DFT results

compound & symmetry & method & result \\
\hline
LiSbO$_2$(1 0 0) surface & Pbcn, No. 60 & r2SCAN+rVV10 & surface energy 0.13 J/m² \\
InRh$_3$S$_6$ & I4$_1$/amd, No. 141 & r2SCAN+rVV10 & volume 19.3 Å³ per atom \\
Ru$_2$HfSi & Fm$\bar{3}$m, No. 225 & DFT (r2SCAN) & bulk modulus 247 GPa \\
LiRu$_4$RhPd$_2$ & P$\bar{3}$m1, No. 164 & DFT (r2SCAN) & calculated band gap 0.00 eV \\
Cd3Zn5Br16 & P21/m & r2SCAN+rVV10 & formation energy -1.01 eV per atom \\
Ti$_8$N$_7$ & Fmmm, No. 69 & isotropic Eliashberg theory in PBEsol & superconducting temperature by isotropic Eliashberg theory 2.1 K \\
Sr2Rh3Ir2B4 & F222 & DFT (r2SCAN) & density 9.63 g/cm³; energy above competing phases -6 meV/atom; cohesive energy 6.02 eV/atom; states at Fermi level 0.34 per eV per atom \\
PbBiTe$_4$ & R$\bar{3}$m, No. 166 & r2SCANh & volume 35.5 Å³ per atom \\
AgMgAuSiTe4 & I-4 & r2SCAN+rVV10 & net magnetic moment 0.00 μB per atom \\
HgGa$_2$S$_2$ & C2/m, No. 12 & r2SCAN+rVV10 & formation energy -0.55 eV per atom \\
La$_2$TiNbO$_3$N$_3$(10$\bar{1}$1) surface & R3, No. 146 & DFT (r2SCAN) & surface energy 1.63 J/m² \\
calcite-type GaBO3 & R-3c & DFT (r2SCAN) & bulk modulus 215 GPa \\